gas-phase ligand exchange W((CH3)3CN)2(N(CH3)2)2 + AlH3 → WH((CH3)3CN)2(N(CH3)2) + AlH2(N(CH3)2) by transition-state theory with Eckart tunneling on PW6B95-D3(BJ)//ωB97X-D3(BJ) (ωB97X-V for some structures) (remark: not checked against measurements; in ωB97M-V at 300 °C it's limited by collisions, so only an upper bound; overstated, as the saddle lies below the reactants; the pair may be trapped as a complex) -> log₁₀ of the rate coefficient in cm³ molecule⁻¹ s⁻¹ at 100 °C in the high-pressure limit -9.4, log₁₀ of the rate coefficient in cm³ molecule⁻¹ s⁻¹ at 200 °C in the high-pressure limit -9.3, log₁₀ of the rate coefficient in cm³ molecule⁻¹ s⁻¹ at 300 °C in the high-pressure limit -9.3, log₁₀ of the rate coefficient in cm³ molecule⁻¹ s⁻¹ at 400 °C in the high-pressure limit -9.3
amorphous Ga-Zn mixed oxide with a molar Ga-to-Zn ratio of 2:1, Ga atom (neighbours O at 1.87, 1.89 and 1.93 Å; nearest metal Ga at 2.98 Å; 3.31 Å from the defect) with the most spin in its sphere at an O vacancy holding one H (charge 0; as H on metal; the missing O was bonded to 2 Ga and 1 Zn; nearest metals Ga at 1.8 Å, Ga at 1.9 Å, Zn at 3.3 Å, Ga at 3.3 Å and Ga at 3.3 Å) by HSE06 on r2SCAN geometries (remark: a learned potential made the glass; the structure isn't a minimum in HSE06; it may ionize in a larger cell; this form is never the stable one in HSE06) -> Ns↑ − Ns↓ in the atom's PAW sphere 0.170 electrons, α minus β p-electron population in the atom's PAW sphere 0.099 electrons, d contribution to the atomic spin moment inside the PAW sphere 0.007 electrons
(1̄11)-oriented monoclinic HfO₂ after surface hydroxylation (2.3 × 10¹⁴ terminal and 2.3 × 10¹⁴ bridging OH groups/cm²), In atom (bonded to 3 Cl, and to 2 O of the surface) of intact adsorbed InCl3, coverage 0.76 per nm² by r2SCAN+rVV10 -> In-Cl bond length (min) 2.35 Å, In-Cl bond length (max) 2.54 Å, minimum In–O bond distance to the substrate 2.12 Å, maximum bond length r_max(In–O_surf) 2.29 Å, perpendicular height above the outermost heavy atom of the adsorbate-free substrate 0.8 Å
SiO2 in P3121, α-quartz structure, in tension along [2-1-10], other stresses relaxed by r2SCAN (remark: past the first instability in r2SCAN) -> true tensile stress σ at ε = 27.5% 37.6 GPa
cubic yttrium sesquioxide, complex of a N-on-O substitution and a Ge-on-Y substitution, charge +1, spin 1/2, on the Y site with 6 O at a mean 2.28 Å, about C1 symmetry, nucleus: Ge with 3 O at 1.82 to 1.83 Å and 1 N at 1.86 Å, part of the defect, 1.86 Å from the atom with the most spin by PBEsol on HSE06 geometries (remark: the isotropic part lacks core polarization) -> isotropic ⁷³Ge hyperfine constant 22.9 MHz, anisotropic ⁷³Ge hyperfine coupling constant b (A∥ = a + 2b) 0.35 MHz
polar orthorhombic (Pca21) ZrO2 with La on 6.25% of the cation sites and compensating vacancies on 1.56% of the O sites, clamped to the polar phase's (111) plane at -1% biaxial strain, in its own lowest orientation, one quasi-random Zr30La2O63 cell by r2SCAN+rVV10 -> cell volume normalised by the number of cation sites 34.22 Å3, mean in-plane stress (tensile positive) -3.4 GPa
a-InGaZnO (In:Ga:Zn = 1:3:6), O atom (neighbours Ga at 1.90 Å (which has 3 O), Ga at 2.02 Å (5 O), Ga at 2.04 Å (4 O), Zn at 2.06 Å (4 O); 3.06 Å from the defect) at an O vacancy holding one H (charge 0; as H on metal; the missing O was bonded to 1 Ga and 3 Zn; nearest metals Zn at 1.8 Å, Zn at 2.0 Å, Ga at 2.2 Å, Zn at 2.5 Å and Zn at 3.2 Å) by LAK on r2SCAN geometries (remark: not checked against measurements; a learned potential made the glass; this form is never the stable one in HSE06) -> Fermi contact coupling A_iso of ¹⁷O -70.7 MHz, ¹⁷O hyperfine coupling Axx (smallest-magnitude principal value) -61.2 MHz, principal ¹⁷O hyperfine coupling constant of intermediate magnitude -61.2 MHz, largest-magnitude principal value of the ¹⁷O hyperfine tensor -89.8 MHz
elementary step SiCl₂I* → SiCl₂* + I* at the Co/Si-terminated (110) surface of CoSi₂ by RPBE//rev-vdW-DF2 (remark: not checked against measurements) -> energy change of the surface reaction, each species adsorbed on its own 0.05 eV
otherwise H-covered Si(110), reaction I* + H* → HI(g) (recombinative desorption) at two top atoms that face each other across a trough (Ge-I and Ge-H), 1.25 nm² cell by RPBE//r2SCAN+rVV10 (remark: r2SCAN+rVV10 missed its lab check on barriers; no saddle was found) -> activation barrier 2.00 eV
V_As–F complex near the Al₂O₃/cation-terminated In₀.₅Ga₀.₅As(001) interface, 4.9 Å into the In0.5Ga0.5As from interface 1, the upper cation-terminated (001) face of In0.5Ga0.5As against Al2O3 by r2SCAN (remark: one site in one model; includes a wider rearrangement of the stack; not checked against measurements) -> passivation energy referenced to molecular F₂ (negative = exothermic, EF at mid-gap of In₀.₅Ga₀.₅As) -4.04 eV, ΔEr of passivation by HF releasing 1/2 H₂ (ΔEr < 0 exothermic), EF = midgap of In₀.₅Ga₀.₅As -1.22 eV
tetragonal titanium monoaluminide in P4/mmm, L10 structure, in tension along [110], other stresses relaxed by r2SCAN (remark: past the first instability in r2SCAN) -> minimum eigenvalue of the acoustic tensor at 7.5% tensile strain 21.0 GPa, minimum eigenvalue of the acoustic tensor at 10% tensile strain 14.6 GPa, minimum eigenvalue of the acoustic tensor at 12.5% tensile strain 6.1 GPa
cubic boron nitride in F4̄3m, complex of a missing N atom and a Si-on-B substitution, charge 0, spin 1, about C3v symmetry, nucleus: B with 4 N at 1.55 to 1.58 Å, 2.65 Å from the atom with the most spin, mean of 6 alike by HSE06 (remark: in a test radical the isotropic part was over 25% off the all-electron value) -> A(¹¹B) principal value (smallest in magnitude) 1.61 MHz, principal ¹¹B hyperfine coupling constant with the second-largest absolute value 1.77 MHz, ¹¹B hyperfine tensor eigenvalue of largest magnitude 3.81 MHz, core spin-polarisation contribution to the ¹¹B Fermi contact term 0.05 MHz
clean monoclinic ZrO₂(1̄11) surface, Cl atom (bonded to Ti, and to Zr of the surface; one of 3 alike) of intact adsorbed TiCl4, coverage 0.75 per nm² by r2SCAN+rVV10 -> bond distance R(Cl–Ti) 2.38 Å, Cl–Zr bond length to the surface 2.77 Å, perpendicular height above the outermost heavy atom of the adsorbate-free substrate 1.8 Å
InP (F-43m) with a substitutional nitrogen concentration of 1.2×10²¹ cm⁻³ (6.25% of the phosphorus sublattice), periodic array of neutral dopants, at the undoped r2SCAN+rVV10 lattice, no spin-orbit coupling by HSE06 on r2SCAN geometries (remark: not checked against measurements) -> dopant scattering strength for electrons 0.81 eV from the band edge at scattering vector 1.07 Å⁻¹, as rms matrix element times cell volume 130 eV Å³
hafnium zirconate in Pc, complex of a N-on-O substitution and a Ga-on-Hf substitution, polar orthorhombic phase, Hf and Zr in alternate (001) planes, charge +3, at a 3-fold site of O, C1 symmetry, local vibrational mode: the highest of 2 found about its light atoms by PBEsol at r2SCAN's lattice (remark: its lab check passed, but had no case like this; further local modes may be missing) -> harmonic wavenumber 1199 cm⁻¹
theta-aluminum(III) oxide, complex of a Hf-on-Al substitution and a Ga-on-Al substitution, in its lowest form at each charge by DD-r2SCAN (remark: not checked against measurements) -> lowest principal value of the defect elastic dipole, q = +1, Fermi energy at the valence-band maximum (expansion positive) 15.6 eV, intermediate principal double-force moment of the defect (elastic dipole, positive = expansive), charge +1, Fermi level at the top of the valence band 18.3 eV, elastic dipole tensor, max. principal value (q = +1, EF at VBM, > 0 for expansion) 20.6 eV
H interstitial in 1:1:1 (In:Sn:Zn) amorphous In-Sn-Zn oxide, mean over samples, Fermi level at the conduction band minimum, against ½H2 by r2SCAN (remark: a learned potential made the glass; the activation energy is too high, to judge by measurements on In-Ga-Zn oxides) -> formation plus migration energy for long-range diffusion, from the lowest-energy site, charge state +1 -0.23 eV
I in place of one Si atom in the top plane of the Si-terminated hexagonal MoSi2(10-11) surface, I relaxes off the site by rev-vdW-DF2 -> I z-coordinate relative to the top atoms of the clean slab (positive towards vacuum) 1.34 Å, off-site displacement of I 2.11 Å, r(I–nearest Si) 2.65 Å, r(I–nearest Mo) 2.88 Å, QTAIM charge of I -0.35 e, maximum host-atom displacement 0.19 Å
RhCl3 adsorbed on Si-terminated MnP-type RhSi(011) (axes b < a < c) precovered with 7.6 CH3 per nm², 1.58 nm² cell by RPBE//rev-vdW-DF2 (remark: the same calculation in rev-vdW-DF2 missed its lab check on clean surfaces; the layer rearranges into a higher form than its reference, and a lower one may exist; an adsorbed state may be short-lived; it may split as it lands; the search may have missed a lower arrangement of the layer) -> weakening of adsorption relative to the clean surface (positive if weaker) 3.54 eV
Rh(CH2CHCHCH2)Cp adsorbed on Rh(111) precovered with 12.7 H per nm², 1.57 nm² cell by RPBE//rev-vdW-DF2 (remark: the same calculation in rev-vdW-DF2 missed its lab check on clean surfaces) -> formation energy (against Rh(CH2CHCHCH2)Cp(g)) 0.44 eV, weakening of adsorption relative to the clean surface (positive if weaker) 1.01 eV
monoclinic HfO2(001) between Ti3AlC(001) electrodes, C atom (bonded to 5 Ti at 2.00 to 2.11 Å; 2.0 Å from the defect's centre; 2.2 Å into the electrode from the electrode's other outer plane) at a Ti vacancy (4.1 Å into the electrode from the electrode's outer plane) in a stack by r2SCAN ΔSCF (remark: atoms' shifts narrowly missed their lab check; one small model of the interface; the stack's own moments are left out) -> C 1s core-electron binding energy (CEBE) from the Fermi level, with one-line calibration to experiment 281.59 eV, ΔBE of C 1s (reference: mean line inside the electrode, defect absent) -0.39 eV
zinc-blende GaAs in F-43m, N on As's site next to Se on As's site, charge +1, Cs symmetry, local vibrational mode: the 3rd highest of 3 by r2SCAN -> fractional contribution of the defect's nitrogen atom to the kinetic energy of the mode 0.94, angular deviation from ⟨111⟩ of the motion of the nitrogen atom in the defect 5 °
near-surface diffusion of atomic O into the Ru(101̄1) slab, 1.5 O atoms/nm², from its most stable site on the surface to that up to 2.15 Å deep by r2SCAN+rVV10 + harmonic transition-state theory on rescaled rev-vdW-DF2 geometries and vibrations (remark: the same calculation in rev-vdW-DF2 missed its lab check) -> decadic logarithm of the 200 °C rate coefficient in s⁻¹ -21.4, decadic logarithm of the 300 °C rate coefficient in s⁻¹ -15.4, decadic logarithm of the 400 °C rate coefficient in s⁻¹ -11.2
amorphous In-Zn mixed oxide with a molar In-to-Zn ratio of 5:1, In atom (bonded to 6 O; 3.08 Å from the defect) at interstitial H (charge +1; as a hydroxyl; nearest metals Zn at 2.4 Å, In at 2.6 Å, In at 2.7 Å, In at 3.0 Å and In at 3.1 Å) by r2SCAN (remark: not checked against measurements; a learned potential made the glass; without the cell's charged background, about 0.2 eV higher per unit of positive charge; with the core hole its sign may differ) -> initial-state In 1s core-level shift (CLS) from the mean In binding energy in the defect-free film 0.05 eV, initial-state In 1s core-level binding energy shift relative to the same atom in the defect-free structure 0.19 eV
rutile-structured TiO₂ with 2 yttrium substituted for titanium and 1 missing oxygen atom per 8 formula units, lowest arrangement found, (110) film clamped to the lattice of IrO2, space group Cm by r2SCAN+rVV10 (remark: not checked against measurements; the rutile cell may be better seen as another phase, as it has trigonal-prismatic sites; the rutile cell is partly reconstructed; for one orientation of the dopants) -> strain-induced energy change ΔE from the zero-stress state 76.7 meV per formula unit, in-plane stress (σxx + σyy)/2 (tensile positive) -2.7 GPa
amorphous InGaZnO₄ with a low mass density of 5.53 g cm⁻³, O atom (neighbours Ga at 1.86 Å (which has 4 O), Zn at 1.88 Å (4 O), Zn at 1.98 Å (4 O)), defect-free, quenched sample 5, 1 eV broadening, energy scale calibrated to ZnO's measured peak by r2SCAN with a full core hole (remark: not checked against measurements; a learned potential made the glass) -> X-ray absorption cross-section σ at O K-edge peak 1 of 4 1.01 Mb, cross section at the 2nd of 4 maxima in the O K-edge NEXAFS 1.02 Mb, maximum cross-section of the 3rd of 4 peaks in the O K-edge absorption spectrum 0.63 Mb, maximum cross-section of the 4th of 4 peaks in the O K-edge absorption spectrum 0.46 Mb
conversion of adsorbed Hf(NH₃)I₂ to adsorbed Hf(NH₂)(HI)I on the Hf/N-terminated HfN(100) surface by RPBE//rev-vdW-DF2 (remark: this method puts whole depositions too far uphill) -> energy change of the surface reaction, each species adsorbed on its own 1.37 eV
single-atom Cl adsorbate on the S face of unsupported Janus 2H WSSe monolayer by r2SCAN+rVV10 + SOC (remark: such values missed their lab check) -> (1+/0) level relative to the valence band maximum -0.05 eV, (1+/0) level's depth below the conduction band minimum 1.63 eV, (+1/0) charge transition level relative to the vacuum level -5.48 eV, (0/1-) level relative to the valence band maximum 0.92 eV, (0/1-) level's depth below the conduction band minimum 0.66 eV, (0/-1) charge transition level relative to the vacuum level -4.50 eV
C54-TiSi₂(001), restructured from the clean surface, after adsorbing 0.6 N per nm², reaction N(g) → N(surface), 1.57 nm² cell by r2SCAN+rVV10 (remark: not checked against measurements; a rebuilt layer, which a real surface needn't reach) -> coverage-averaged reaction energy, 0 → this coverage -6.56 eV
a-InGaZnO (In:Ga:Zn = 2:1:2), Ga atom (bonded to 4 O; 3.49 Å from the defect) at an O vacancy with one H 2.3 Å away (charge -1; as H on metal; the missing O was bonded to 2 In and 1 Zn; the metals nearest to the vacant site are In at 1.6 Å, In at 1.8 Å, Zn at 2.3 Å, Zn at 2.8 Å and Zn at 3.3 Å) by HSE06 on r2SCAN geometries (remark: such values missed their lab check; a learned potential made the glass; metals trap two of the electrons, and in HSE06 such forms are almost never as stable as charge +1) -> C_Q (e²qQ/h) of ⁷¹Ga 17.6 MHz
short-circuited Mo(110)/Hf₀.₅Zr₀.₅O₂(001)/Mo(110) capacitor with a polar Pca2_1 film, 8 cation planes thick, ordered alloy, bcc Mo strained to fit the film, abrupt single-domain model, polarization counted from cubic fluorite, with Mo in place of all the outermost cations and 1 O added for each outermost cation at its top interface, polarized away from the top interface by LDA on r2SCAN+rVV10 geometries (remark: not checked against measurements; sensitive to spin; the film became distorted at an interface) -> ΔΦBn (top interface, vs. stoichiometric interface) 1.03 eV
adsorbate-free Ge(100) with tilted dimers in a p(2×2) arrangement, band of the antisymmetric deformation of CH3 bonded to C (mixed with the antisymmetric deformation of CH3 bonded to N; scissor of CH2 bonded to C and N; 9 modes per cell) at the reacting site after the step Hf(NEtMe)4 → Hf(NEtMe)3* + NEtMe*, 1.3 nm² cell by rev-vdW-DF2 (remark: not checked against measurements; the product may have lower forms) -> surface-normal component of the infrared intensity per cell 11 km/mol